compound & symmetry & system & theory & remark & formation energy [eV] \\
\hline
TaCo4Ag & F-43m & point defect Ag_Ta⁰, 24-atom host supercell, chemical potentials taken from the elemental phases & optB86b-vdW & doubtful: it includes the strain energy of another functional's geometry & 2.4 \\
TaWSe3Te & Imm2 & point defect Se_Te⁰, 24-atom host supercell, chemical potentials taken from the elemental phases & LDA & doubtful: it includes the strain energy of another functional's geometry & -0.6 \\